According to r2SCAN meta-GGA, MgTa3Ru4 (space group I4/mmm, no. 139) has a density of electronic states at ε_F of 0.43 per eV per atom.
According to r2SCAN meta-GGA, MoFeP2 (space group P63/mmc, no. 194) has a density of electronic states at ε_F of 0.32 per eV per atom.
According to r2SCAN meta-GGA, YNi5 (space group P6/mmm, no. 191) has a density of electronic states at ε_F of 0.72 per eV per atom.
According to r2SCAN+rVV10, Ag3TiTe4 (space group P-43m) has a density of electronic states at ε_F of 1.02 per eV per atom.
At the r2SCAN meta-GGA level, SrRuAgP (space group P4/nmm, no. 129) shows a density of electronic states at ε_F of 0.47 per eV per atom.
According to r2SCAN meta-GGA, NbCoSi (space group P4/nmm, no. 129) has a density of electronic states at ε_F of 0.42 per eV per atom.
At the r2SCAN meta-GGA level, CaMgAg2 (space group P4/mmm, no. 123) shows a density of electronic states at ε_F of 0.40 per eV per atom.
According to r2SCAN meta-GGA, Mg2ZnAl2 (space group C2/c, no. 15) has a density of electronic states at ε_F of 0.31 per eV per atom.
According to r2SCAN meta-GGA, CaYSi4 (space group Immm) has a density of electronic states at ε_F of 0.42 per eV per atom.
At the r2SCAN meta-GGA level, SrZnAl3 (space group I-4m2, no. 119) shows a density of electronic states at ε_F of 0.23 per eV per atom.
At the r2SCAN meta-GGA level, MgZr3Al (space group Cmcm, no. 63) shows a density of electronic states at ε_F of 0.71 per eV per atom.
At the r2SCAN meta-GGA level, ScFe2Ge2 (space group I4/mmm, no. 139) shows a density of electronic states at ε_F of 0.37 per eV per atom.
At the r2SCAN meta-GGA level, MgCo4B4 (space group Cmme) shows a density of electronic states at ε_F of 0.34 per eV per atom.
According to r2SCAN meta-GGA, Sc5Ir6Al (space group Immm, no. 71) has a density of electronic states at ε_F of 0.10 per eV per atom.
According to r2SCAN meta-GGA, Ag5Au4Sn (space group C2/m) has a density of electronic states at ε_F of 0.29 per eV per atom.
According to r2SCAN meta-GGA, Ca3Pt7Si4 (space group C2/m, no. 12) has a density of electronic states at ε_F of 0.35 per eV per atom.
According to r2SCAN meta-GGA, Y4GeCBi (space group Cmcm) has a density of electronic states at ε_F of 0.55 per eV per atom.
According to r2SCAN meta-GGA, Co2Ni5Ir2 (space group P-1, no. 2) has a density of electronic states at ε_F of 1.02 per eV per atom.
According to r2SCAN meta-GGA, Zr7Ir3 (space group P63mc, no. 186) has a density of electronic states at ε_F of 0.85 per eV per atom.
According to r2SCAN meta-GGA, Ti3GaC (space group P2/m, no. 10) has a density of electronic states at ε_F of 0.56 per eV per atom.
According to r2SCAN meta-GGA, Sm3Co6Sn5 (space group Immm, no. 71) has a density of electronic states at ε_F of 0.66 per eV per atom.
At the r2SCAN meta-GGA level, LaSc2Al3 (space group P4/mmm, no. 123) shows a density of electronic states at ε_F of 0.52 per eV per atom.
According to r2SCAN meta-GGA, CrNi14Ge (space group P4/mmm, no. 123) has a density of electronic states at ε_F of 1.06 per eV per atom.
At the r2SCAN meta-GGA level, CrPd6Sb (space group P4/mmm, no. 123) shows a density of electronic states at ε_F of 0.68 per eV per atom.